Computed values

formula	symmetry	functional	E(lowest non-FM order) − E(FM) [meV per magnetic atom]
Mn$_{2}$ZnAl$_{6}$Sb$_{6}$Te$_{3}$	R3	r²SCAN+rVV10	-48